Computed values

formula, system, theory, remark, closest bonding distance of adsorbate O to surface Ti [Å], largest Δd(O-H) on adsorption [Å]
OH adsorbate on a clean TiC(100) substrate, "molecular adsorption, coverage 0.82 nm⁻²", r2SCAN+rVV10, "at best metastable, as a reacted form is lower in r2SCAN+rVV10", 1.85, -0.014